DFT results

(100)-oriented Pd5B2 surface (space group C2/c) by r2SCAN (remark: on (100), next to Pd) -> H2S dissociation barrier relative to the adsorbed molecule at the r2SCAN level 0.10 eV, E_ads(dissociated H2S, adjacent fragments, r2SCAN) -1.49 eV, energy of the H2S dissociation transition state with the r2SCAN functional -0.713 eV
(1-11)-oriented Pd4Ge surface (space group P-1) by r2SCAN (remark: on (1−11), next to Pd) -> H2S dissociation barrier relative to the adsorbed molecule at the r2SCAN level 0.15 eV, E_ads(dissociated H2S, adjacent fragments, r2SCAN) -1.31 eV, energy of the H2S dissociation transition state with the r2SCAN functional -0.628 eV
(11-3)-oriented Ni3ZrSi2 surface (space group C2/m) by r2SCAN (remark: on (11−3), S nearest to Zr, H to Ni) -> H2S dissociation barrier relative to the adsorbed molecule at the r2SCAN level 0.14 eV, energy of the H2S dissociation transition state with the r2SCAN functional -0.825 eV
(001)-oriented Pd2Ca5Sb surface (space group I4/mcm) by r2SCAN (remark: on the Sb side of (001), S next to Ca, H to Ca and Sb) -> H2S dissociation barrier relative to the adsorbed molecule at the r2SCAN level 0.16 eV, energy of the H2S dissociation transition state with the r2SCAN functional -0.542 eV